Calculated properties

[harmonic transition-state theory on r2SCAN+rVV10//rev-vdW-DF2] Zn(C₂H₅)₂_ads + MoOF₄_ads → Zn(C₂H₅)₂F_ads + MoOF₃_ads over Mo(110) (remark: the same calculation in rev-vdW-DF2 missed its lab check on barriers; a bond is so stretched that an adsorbate may be little more than its pieces; the barrier may be too low, as DFT didn't follow the whole path): log10(k_rev/s⁻¹) at 300 °C, per site at unit coverages = 6.7
[harmonic transition-state theory on optB88-vdW//rev-vdW-DF2] HCl* dissociation into Cl* and H* on N-covered Rh(111) (6.0 N atoms nm⁻²), surface cell area 1.01 nm² (remark: the same calculation in rev-vdW-DF2 missed its lab check on clean surfaces' barriers; the layer rearranges into a lower form than its reference; the layer has a lower arrangement that the search missed): log10(k_rev/s⁻¹) at 300 °C, per site at unit coverages = 8.4
[harmonic transition-state theory on r2SCAN+rVV10//rev-vdW-DF2] reaction of adsorbed Si₂H₆ with adsorbed Cl to form adsorbed SiH₃SiH₂ and adsorbed HCl on the Si-terminated (110) facet of Mo₅Si₃ (remark: the same calculation in rev-vdW-DF2 missed its lab check on barriers; only an estimate, as no saddle converged; a reactant or product has no intact minimum): log10(k_rev/s⁻¹) at 300 °C, per site at unit coverages = 6.9
[harmonic transition-state theory on r2SCAN+rVV10//rev-vdW-DF2] SiFI₂* → SiFI* + I* step on the Si-terminated RhSi(011) slab (MnP prototype, axes b < a < c) (remark: the same calculation in rev-vdW-DF2 missed its lab check on barriers; no saddle was found on the path): log10(k_rev/s⁻¹) at 300 °C, per site at unit coverages = 8.3
[harmonic transition-state theory on r2SCAN+rVV10//rev-vdW-DF2] Ni(111) surface step *Ni(acac)2 + *H → *Ni(acac) + *Hacac, Hacac: acetylacetone (enol), acac: acetylacetonate (remark: the same calculation in rev-vdW-DF2 missed its lab check on barriers; close to its periodic image, so may depend on the cell's size; the saddle is only one stage's, and another may be higher; DFT didn't follow the whole path): log10(k_rev/s⁻¹) at 300 °C, per site at unit coverages = 9.2
[harmonic transition-state theory on optB88-vdW//rev-vdW-DF2] elementary step *Al(acac)I2 → *AlI₂ + *acac on CoAl(110) (Al/Co-terminated), acac: acetylacetonate (remark: the same calculation in rev-vdW-DF2 missed its lab check on barriers; a bond is so stretched that an adsorbate may be little more than its pieces; the program warned about an electronic state; the barrier may be far too high, as the path may not begin at the reactant's lowest pose): log10(k_rev/s⁻¹) at 300 °C, per site at unit coverages = 8.2
[harmonic transition-state theory on r2SCAN+rVV10//rev-vdW-DF2] Al(C₂H₅)₃Cl(a) + Cu(a) → Al(C₂H₅)₂Cl(a) + Cu(C₂H₅)(a) on θ-CuAl₂(001) (Al-terminated) (remark: the same calculation in rev-vdW-DF2 missed its lab check on barriers; the path may rise further; only an estimate, as no saddle converged): log10(k_rev/s⁻¹) at 300 °C, per site at unit coverages = 4.5
[harmonic transition-state theory on rev-vdW-DF2] reaction Ni(tmeda)(C2H4)Cl* → Ni(tmeda)Cl* + C2H4* on Al/Ni-terminated NiAl(110), tmeda: tetramethylethylenediamine (remark: this method missed its lab check on barriers; only an estimate, as no saddle converged): log10(k_rev/s⁻¹) at 300 °C, per site at unit coverages = 9.6